A neutral In-on-Sc antisite in ScInAl in P-6m2 (36-atom cell) was studied in TM, where its density of states within about 0.4 eV of the Fermi level equals 0.446 states/eV per atom.
a HgCdS2(100) slab in P-4m2 (slab thickness = 6.2 Å) was studied in DFT-r2SCAN, where its surface energy equals 0.39 J/m².
The (100) surface of Zn2VO4 in C2/m (10.2 Å film) was studied in PET-OMat-S (machine-learned potential), where its surface energy equals 0.46 J/m².
Mn_Ge in A15-type V3Ge (substituted fraction x = 1/8) was studied in MACE-MPA-0 (machine-learned potential), where its substitution energy equals 0.62 eV.
Within r²SCAN+D3(BJ), Se_Te (next to 3 Sb) in BiSb2Te3 in P-3m1 (substituted fraction x = 1/24) is found to have a lattice constant a of 4.332 Å, a lattice constant c of 24.33 Å, a mean distance from the doped site to its 3 nearest neighbours of 2.837 Å and a change in volume per atom of -0.570 %.
CrRh4 in I4/m was studied in SevenNet-l3i5 (machine-learned potential), where its elastic constant C44 equals 158.8 GPa, its Poisson's ratio (Hill average) equals 0.354, its longitudinal speed of sound in a polycrystal equals 5.926 km/s, its transverse speed of sound in a polycrystal equals 2.819 km/s and its elastic Debye temperature equals 392.7 K.
Ag_Pd in PdSrPO5 in C2/c (substituted fraction x = 1/4) was studied in DFT-PBEsol (remark: doubtful: a missing or small moment may come from starting with too little spin, or none), where its density of states within about 0.4 eV of the Fermi level equals 0.267 states/eV per atom.
Within r²SCAN+rVV10, Sn_As in CoAsO4 in Imma (substituted fraction x = 1/4) is found to have a net spin moment of the cell of 1 μB and a largest spin moment on one atom of 0.177 μB.
Within DFT-PBEsol, Cu_Co in CoMn7 in Fm-3m (substituted fraction x = 1/4) is found to have a density of states within about 0.4 eV of the Fermi level of 1.414 states/eV per atom.
Within r²SCAN+rVV10, Ti2Cl3I3 in Amm2 (remark: doubtful: the cell's symmetry or starting geometry may have kept it from a lower structure) is found to have a largest spin moment on one atom of 0.003 μB.
Neutral S_i in AuNaS2O8 in P21/c (48-atom host supercell) was studied in PBEsol0, where its calculated gap between filled and empty levels equals 2.654 eV.
A neutral O vacancy in Ac2MnO2Se2 in P-1 (28-atom cell) was studied in DFT-r2SCAN, where its net spin moment of the cell equals 0.000 μB and its largest spin moment on one atom equals 4.229 μB.
Within MS-B86bl, Pt5IrLa8 in I-4 is found to have a density of states within about 0.4 eV of the Fermi level of 0.861 states/eV per atom.
Within r²SCAN0, Ir substituting for Co in Be4CoAl in F-43m (1 in 8) is found to have a calculated widest gap near the Fermi level of 1.581 eV and a calculated gap between filled and empty levels of 1.581 eV.
Within rMS-RPBEl, Pb3Se2Te in C2/m is found to have a calculated band gap of 0.45 eV.
Within vdW-DF2, a neutral Ga-on-P antisite in Ga4PAsSb2 in Pmm2 (32-atom cell, from the pure elements) (remark: doubtful: it includes the strain energy of another functional's geometry) is found to have a defect formation energy of 1.24 eV.
Ca2Rh2As in P-1 was studied in DFT-HSE06, where its density of states within about 0.4 eV of the Fermi level equals 0.204 states/eV per atom.
A (010)-oriented film of IrAsTe (~12 Å thick, outermost Te replaced by Se) was studied in DFT-HSE06, where its electron affinity equals 4.35 eV.
Within DFT (LDA), neutral Sn_Si (site 7 of 7) in Sn8Si7C in P1 (32-atom host supercell) is found to have a density of states within about 0.4 eV of the Fermi level of 0.136 states/eV per atom.
Within BEEF-vdW, Fe substituting for Mn in MnIr2Ga in Fm-3m (1 in 8) (remark: doubtful: it includes the strain energy of another functional's geometry) is found to have a substitution energy of 0.41 eV.
a CuYAs2(100) slab in I4/mmm (slab thickness = 7.7 Å) was studied in DFT-HSE06, where its density of states within about 0.2 eV of the Fermi level equals 0.239 states/eV per atom.
Neutral V_Cu (next to 12 Cu) in AlCu7 in Fm-3m (supercell of 32 atoms, under aluminum-rich conditions) was studied in MS-PBEl (remark: doubtful: it includes the strain energy of another functional's geometry), where its defect formation energy equals 0.99 eV.
Zn_Ga (site 2 of 3) in AlGa6Sb7 in Imm2 (substituted fraction x = 1/12) was studied in DFT-HSE06, where its calculated widest gap near the Fermi level equals 0.787 eV and its calculated gap between filled and empty levels equals 0.000 eV.
Within DFT-r2SCAN, Na_Ca (site 2 of 3) in AuCa5Si2 in Fmmm (substituted fraction x = 1/20) is found to have a lattice constant a of 10.79 Å, a lattice constant b of 10.77 Å, a lattice constant c of 14.96 Å, a mean distance from the doped site to its 5 nearest neighbours of 3.234 Å and a change in volume per atom of -0.287 %.